First-principles data

According to LAK on r2SCAN geometries, a Ga atom (bonded to 4 O; 2.52 Å from the defect) at an O vacancy holding one H (charge +1; as H on metal; the missing O was bonded to 2 Ga and 1 Zn; nearest metals Ga at 1.7 Å, Zn at 2.0 Å, Ga at 2.5 Å, Zn at 2.9 Å and Ga at 3.1 Å) in amorphous GaZnO_x (Ga/Zn = 2/1) (remark: such values missed their lab check; a learned potential made the glass; includes a lasting rearrangement of the glass) has a C_Q(⁷¹Ga) of 25.0 MHz. At the HSE06 on r2SCAN geometries level, a Ga atom (bonded to 4 O; 2.57 Å from the defect) at an O vacancy holding two H (charge +2; as one H on metal and a hydroxyl; the missing O was bonded to 2 In and 1 Ga; nearest metals Ga at 1.8 Å, In at 2.1 Å, In at 2.5 Å, Ga at 2.9 Å and Zn at 3.1 Å) in amorphous In-Ga-Zn oxide (In:Ga:Zn = 2:3:1) (remark: such values missed their lab check; a learned potential made the glass) shows a C_Q(⁷¹Ga) of -11.3 MHz. According to LAK on r2SCAN geometries, a Ga atom (bonded to 4 O; 3.30 Å from the defect) at an O vacancy holding one H (charge +1; as H on metal; the missing O was bonded to 2 Ga and 1 Zn; nearest metals Ga at 1.7 Å, Zn at 2.0 Å, Ga at 2.5 Å, Ga at 2.8 Å and Ga at 3.2 Å) in amorphous GaZnO_x (Ga/Zn = 5/1) (remark: such values missed their lab check; a learned potential made the glass) has a C_Q(⁷¹Ga) of -6.9 MHz. According to LAK on r2SCAN geometries, a Ga atom (with a share of the trapped electrons; neighbours O at 1.88 and 1.99 Å; H at 1.58 Å; nearest metal Ga at 2.40 Å; 1.0 Å from the defect) at an O vacancy with one H 2.3 Å away (charge -1; as H on metal; the missing O was bonded to 3 Ga; the metals nearest to the vacant site are Ga at 1.0 Å, Ga at 1.7 Å, Ga at 3.0 Å, Ga at 3.5 Å and Ga at 3.6 Å) in non-crystalline Ga2O3 (remark: such values missed their lab check; a learned potential made the glass; metals trap two of the electrons; includes a lasting rearrangement of the glass; the sign means little, as η is near 1) has a C_Q(⁷¹Ga) of 27.8 MHz and a quadrupole asymmetry parameter η of 0.98. According to HSE06 on r2SCAN geometries, a Ga atom (bonded to 4 O; 3.75 Å from the defect) at an O vacancy with one H 2.9 Å away (charge -1; as H on metal; the missing O was bonded to 4 Ga; the metals nearest to the vacant site are Ga at 1.4 Å, Ga at 1.5 Å, Ga at 2.4 Å, Ga at 3.5 Å and Ga at 3.8 Å) in amorphous InGaO_x (In/Ga = 1/5) (remark: such values missed their lab check; a learned potential made the glass; metals trap two of the electrons, and in HSE06 such forms are almost never as stable as charge +1) has a C_Q(⁷¹Ga) of 33.1 MHz. According to DFT (r2SCAN), a Ga atom (bonded to 4 O; 3.59 Å from the defect) at an O vacancy (charge +2; the missing O was bonded to 1 In, 1 Ga and 2 Zn; nearest metals Zn at 2.2 Å, Zn at 2.4 Å, Ga at 2.5 Å, In at 2.6 Å and Ga at 3.5 Å) in non-crystalline InGaZnO4 (remark: such values missed their lab check; a learned potential made the glass) has a C_Q(⁷¹Ga) of 16.6 MHz and a quadrupole asymmetry parameter η of 0.42. At the LAK on r2SCAN geometries level, a Ga atom (bonded to 4 O; 3.51 Å from the defect) at an O vacancy (charge +2; the missing O was bonded to 2 Ga and 1 Zn; nearest metals Ga at 2.0 Å, Ga at 2.4 Å, Zn at 2.7 Å, Ga at 3.5 Å and Ga at 3.7 Å) in amorphous GaZnO_x (Ga/Zn = 1/1) (remark: such values missed their lab check; a learned potential made the glass; the sign means little, as η is near 1) shows a C_Q(⁷¹Ga) of -10.2 MHz. According to LAK on r2SCAN geometries, a Ga atom (bonded to 5 O; 3.77 Å from the defect) at an O vacancy holding one H (charge -1; as H on metal; the missing O was bonded to 3 In and 1 Ga; nearest metals Ga at 1.8 Å, In at 2.2 Å, In at 2.4 Å, In at 2.7 Å and Ga at 2.8 Å) in amorphous In-Ga oxide (In:Ga = 1:2) (remark: such values missed their lab check; a learned potential made the glass; metals trap two of the electrons, and in HSE06 such forms are almost never as stable as charge +1; includes a lasting rearrangement of the glass) has a C_Q(⁷¹Ga) of -9.9 MHz. According to DFT (r2SCAN), a Ga atom (bonded to 4 O; 3.83 Å from the defect) at interstitial H (charge +1; as a hydroxyl; nearest metals Zn at 2.5 Å, Ga at 2.5 Å, Ga at 2.6 Å, Zn at 2.6 Å and Ga at 2.7 Å) in a-In–Ga–Zn–O with cation ratio In:Ga:Zn = 1:4:1 (remark: such values missed their lab check; a learned potential made the glass) has a C_Q(⁷¹Ga) of 19.4 MHz and a quadrupole asymmetry parameter η of 0.81. At the LAK on r2SCAN geometries level, a Ga atom (neighbours O at 1.82, 1.85 and 1.87 Å; H at 1.65 Å; nearest metal Ga at 3.00 Å; 1.65 Å from the defect) at an O vacancy holding two H (charge +2; as one H on metal and a hydroxyl; the missing O was bonded to 1 Ga and 2 Zn; nearest metals Ga at 1.9 Å, Zn at 2.0 Å, Zn at 2.5 Å, Ga at 3.3 Å and Zn at 3.4 Å) in a-In–Ga–Zn–O with cation ratio In:Ga:Zn = 1:1:2 (remark: such values missed their lab check; a learned potential made the glass) shows a C_Q(⁷¹Ga) of -9.3 MHz and a quadrupole asymmetry parameter η of 0.38. According to HSE06 on r2SCAN geometries, a Ga atom (bonded to 5 O; 2.78 Å from the defect) at interstitial H (charge +1; as a hydroxyl; nearest metals Ga at 2.5 Å, In at 2.7 Å, In at 2.7 Å, Ga at 2.8 Å and In at 3.1 Å) in amorphous InGaO_x (In/Ga = 1/1) (remark: such values missed their lab check; a learned potential made the glass) has a C_Q(⁷¹Ga) of -21.4 MHz. At the DFT (r2SCAN) level, a Ga atom (bonded to 5 O; 3.66 Å from the defect) at an O vacancy (charge 0; the missing O was bonded to 2 In, 1 Ga and 1 Zn; nearest metals Zn at 1.7 Å, In at 2.1 Å, In at 2.1 Å, Ga at 2.5 Å and In at 3.3 Å) in a-In–Ga–Zn–O with cation ratio In:Ga:Zn = 1:2:1 (remark: such values missed their lab check; a learned potential made the glass; the sign means little, as η is near 1) shows a C_Q(⁷¹Ga) of 13.1 MHz and a quadrupole asymmetry parameter η of 0.91. At the DFT (r2SCAN) level, a Ga atom (bonded to 4 O; 1.92 Å from the defect) at an O vacancy (charge +2; the missing O was bonded to 1 Ga and 2 Zn; nearest metals Zn at 1.8 Å, Ga at 1.9 Å, Zn at 2.2 Å, Ga at 3.1 Å and Zn at 3.4 Å) in amorphous Ga-Zn oxide (Ga:Zn = 1:2) (remark: such values missed their lab check; a learned potential made the glass; includes a lasting rearrangement of the glass) shows a C_Q(⁷¹Ga) of -29.7 MHz and a quadrupole asymmetry parameter η of 0.66. At the LAK on r2SCAN geometries level, a Ga atom (bonded to 4 O at 1.83 to 1.93 Å) in amorphous InGaO_x (In/Ga = 2/1) (undefected host, quenched structure no. 4) (remark: such values missed their lab check; a learned potential made the glass) shows a C_Q(⁷¹Ga) of 23.2 MHz. At the LAK on r2SCAN geometries level, a Ga atom (bonded to 4 O; to 5 O without the defect; 3.98 Å from the defect) at interstitial H (charge -1; as H on metal; nearest metals Ga at 1.8 Å, In at 1.9 Å, Zn at 3.0 Å, In at 3.4 Å and In at 3.4 Å) in a-In–Ga–Zn–O with cation ratio In:Ga:Zn = 3:1:1 (remark: such values missed their lab check; a learned potential made the glass; usually not the lowest form at this charge) shows a C_Q(⁷¹Ga) of -13.7 MHz.